first-order saddle point along the gas-phase abstraction path from MoCl₄ + SiCl₃ to MoCl₃ + SiCl₄, quartet pathway / ωB97X-D3(BJ) / length of the breaking Mo–Cl bond 2.35 Å / MBO(Mo–Cl) for the breaking bond 0.73 / d(Si–Cl) of the forming bond 2.34 Å / MBO of the forming Si–Cl bond 0.61
the gas-phase insertion Mo((CH3)3CN)2Cl2 + SiCl2 → Mo((CH3)3CN)2(SiCl3)Cl / ωB97X-D3(BJ) / internuclear distance R(Mo-Cl) of the ruptured bond in the reaction product 3.69 Å / BO_Mayer(Mo–Cl) of the broken bond in the product 0.06 / new Mo–Si bond length in the product 2.47 Å / MBO of the newly formed Mo–Si bond in the product 0.90 / new Si–Cl bond length in the product 2.05 Å / MBO of the newly formed Si–Cl bond in the product 1.16
product complex of the vapor-phase ligand redistribution MoO₂Cl₂ + In(CH₃)₃ → MoO₂(CH₃)Cl + In(CH₃)₂Cl, S = 0 / ωB97X-D3(BJ) / r(Mo–Cl) of the scissile bond 2.70 Å / molybdenum-chlorine bond order from Mayer analysis for the bond that the reaction breaks 0.53 / r(In–C) of the scissile bond 4.34 Å / indium-carbon bond order from Mayer analysis for the bond that the reaction breaks 0.00 / molybdenum–carbon distance for the bond that the reaction forms 2.11 Å / Mayer bond order of the Mo–C bond formed in the reaction 1.10
encounter complex for gas-phase conversion of MoH₃Cl and SiH₄ into MoH₄ and SiH₃Cl by ligand exchange, triplet electronic state / ωB97X-D3(BJ) / r(Mo–Cl) of the scissile bond 2.27 Å / molybdenum-chlorine bond order from Mayer analysis for the bond that the reaction breaks 1.01 / r(Si–H) of the scissile bond 1.57 Å / silicon-hydrogen bond order from Mayer analysis for the bond that the reaction breaks 0.57 / molybdenum–hydrogen distance for the bond that the reaction forms 1.83 Å / Mayer bond order of the Mo–H bond formed in the reaction 0.35
transition state of the gas-phase ligand exchange MoCp2Cl2 + SiH3N(CH3)2 → Mo(N(CH3)2)Cp2Cl + SiH3Cl, S = 0 pathway, step 2 of 2 / ωB97X-D3(BJ) / r(Mo–Cl) of the scissile bond 3.56 Å / molybdenum-chlorine bond order from Mayer analysis for the bond that the reaction breaks 0.06 / r(Si–N) of the scissile bond 2.03 Å / silicon-nitrogen bond order from Mayer analysis for the bond that the reaction breaks 0.65 / molybdenum–nitrogen distance for the bond that the reaction forms 2.37 Å / Mayer bond order of the Mo–N bond formed in the reaction 0.49
the gas-phase ligand exchange Mo(CH3)Cl4 + Al(CH3)3 → Mo(CH3)2Cl3 + Al(CH3)2Cl / ωB97X-D3(BJ) / distance between the Mo and Cl atoms of the reacting bond in the first reactant 2.24 Å / Mo–Cl Mayer bond order in the first reactant (reacting bond) 1.11 / Mo Hirshfeld charge (first reactant) 0.66 e / separation between the Al and C atoms of the second reactant's reacting bond 1.96 Å / Al–C Mayer bond order in the second reactant (reacting bond) 1.05 / Al Hirshfeld charge (reactant 2) 0.59 e